- LiInS2 (lithium thioindate) (Pmn2_1): rev-vdW-DF2 formation energy per atom -0.98 eV per atom
- intermetallic ScZrRuZn (F-43m): r²SCAN DOS near E_F (about ±0.2 eV) 0.663 states/eV per atom, Drude ħω_p (rms average over x, y and z) 4.049 eV, bulk resistivity × MFP, directional mean 12.30 10⁻¹⁶ Ω m²
- barium silver chloride BaAg2Cl8 (I422): SevenNet-l3i5 (machine-learned potential) (remark: without LO-TO splitting) highest phonon wavenumber at q = 0 (without LO–TO splitting) 292 cm^-1
- Sn4SeTe3 (Pmmm): r2SCAN+SOC (remark: doubtful: it includes the strain energy of another functional's geometry) formation energy per atom -0.27 eV per atom
- TiNiGe (Pnma), -0.75% biaxial strain in the (001) plane: PBEsol (remark: without LO-TO splitting) highest phonon wavenumber at q = 0 (without LO–TO splitting) 324 cm^-1
- scandium magnesium selenide Sc2MgSe4 (R3m): SevenNet-l3i5 (machine-learned potential) c44 18.50 GPa, Voigt-Reuss-Hill Poisson ratio ν_VRH 0.367, longitudinal wave velocity of the polycrystalline aggregate 4.318 km/s, S-wave velocity of the polycrystalline material 1.981 km/s, Debye temperature from elastic wave velocities 222.4 K
- LaCaSi4 (I-4m2): r2SCAN+SOC DOS near E_F (about ±0.2 eV) 0.299 states/eV per atom
- copper indium gallium oxide Cu2InGaO4 (C2/m): LDA mean atomic volume 12.1 Å³ per atom
- Ni2PtPd (P4/mmm): SevenNet-0 (machine-learned potential) bulk modulus B 206 GPa
- Na3HF2 (P-3m1): HSE06 calculated band-gap energy 4.73 eV
- KRbH2I4 (I422): MACE-MPA-0 (machine-learned potential) formation energy per atom -0.89 eV per atom
- KNaYScTe4 (P2/m): HSE06 frequency of the highest optical mode at Γ in the computed cell 222.7 cm^-1, K2YScTe4–Na2YScTe4 mixing energy (P2/m endmembers as reference) 21.74 meV atom⁻¹
- zirconium tin nitride ZrSn5N8 (R-3m): MS1 formation energy per atom -0.05 eV per atom
- In2Ga2Al3N7 (R3m): HSE06 calculated E_g (direct) 1.739 eV
- magnesium cadmium mercury sulfide Mg2CdHg4S7 (R3m): r2SCAN+SOC calculated band-gap energy 0.49 eV
- SrOs2O6 (P-31m), +1% biaxial strain in the (0001) plane: r2SCANh mean atomic volume 13.9 Å³ per atom
- Cs3SO4H (P-43m): SevenNet-0 (machine-learned potential) Voigt–Reuss–Hill shear modulus 8.74 GPa, VRH Young's modulus 22.67 GPa, c11 27.42 GPa, c12 14.08 GPa, c44 10.48 GPa, Voigt-Reuss-Hill Poisson ratio ν_VRH 0.296
- HfSnS2Se2 (P-1): HSE12 (remark: doubtful) calculated band-gap energy 0.55 eV
- Rb2TeBr6 (rubidium hexabromotellurate) (I4/m): vdW-DF3-opt1 formation energy per atom -1.34 eV per atom
- BaBO3 (P1): r²SCAN maximum first-shell bond length around boron 1.451 Å
- zinc mercury titanium oxide ZnHgTi2O6 (R3), uniaxially strained by +1.2% along [0001]: PBEsol static ε_r 30.9
- cesium strontium lead selenide Cs2SrPb2Se4 (C2/m): r2SCAN0 calculated band-gap energy 2.54 eV
- zircon-type hafnium silicate, uniaxially strained by -3% along [110]: PBEsol E_strain 4.893 meV atom⁻¹, uniaxial stress σ (positive in tension) -4.779 GPa
- WHf3Se8 (P-6m2): LDA (remark: doubtful: it includes the strain energy of another functional's geometry) formation energy per atom -0.97 eV per atom